First-principles data

MACE-MPA-0 (machine-learned potential) gives HfNbN2 [P-6m2] a compression modulus of 183 GPa.

rev-vdW-DF2 gives Co4Al3Fe [#123] (+2% equibiaxial strain in (100)) a N(E) within ~0.2 eV of EF of 0.365 states/eV per atom, a spin polarization around the Fermi energy of 42.51 % and a largest on-site spin moment of 2.785 μ_B.

PET-OMat-S (machine-learned potential) gives a two-dimensional crystal of stannous sulfide (SnS) (uniaxial ε = +1.6% along the shortest lattice translation) (remark: without LO-TO splitting) a highest optical phonon frequency at Γ of 296 cm-1.

LDA (VWN) predicts that WMoSeTe3 [#164] has a calculated electronic band gap of 0.33 eV.

PBE+D3(BJ) predicts that ordered Sn0.5Ge0.5Se2 [#10] (ε = +2% along [001], all other strain components zero) has a calculated electronic band gap of 0.00 eV.

LAK predicts that ordered Hg0.2Cd0.8Te [#82] has a CBM effective mass of 0.08 mₑ.

PBE gives GdRuNiSi2 [#119] (under uniaxial strain of +1.5% in the [001] direction) an a of 3.969 Å, a unit-cell parameter c of 10.22 Å, a density of 7.697 g cm⁻³, a mean distance to the closest neighbouring atom of 2.507 Å, a shortest Si nearest-neighbour distance of 2.364 Å and a longest Si bond length in the first coordination shell of 2.542 Å.

Experiment gives unstrained AlN (P63mc) an electronic permittivity of 4.6. PBEsol gives wurtzite AlN [P63mc] (+0.5% uniaxial strain along [1-100]) a lowest optical phonon frequency at Γ (imaginary shown as negative) of 235.4 cm-1 and an average high-frequency dielectric constant of 4.568.

PBE+U gives Li14Co2O9 [#147] a magnetic moment of 0.24 μB/atom.

PET-OMat-S (machine-learned potential) gives PdPtGeSi [#6] (remark: without LO-TO splitting) a highest optical phonon frequency at Γ of 367 cm-1.

WC predicts that LuMn4Al8 [#139] (applied [110]–[001] shear of +2.4%) has a N(E) within ~0.4 eV of EF of 0.659 states/eV per atom.

PET-OMAD-S (machine-learned potential) predicts that HfZr3C3N [R3m] has an elastic stiffness coefficient c44 of 177.7 GPa, a VRH Poisson's ratio of 0.221, a polycrystalline longitudinal elastic wave velocity vl of 7.170 km s⁻¹, a polycrystalline transverse sound velocity of 4.290 km s⁻¹ and a Debye temperature derived from elastic moduli of 611.0 K.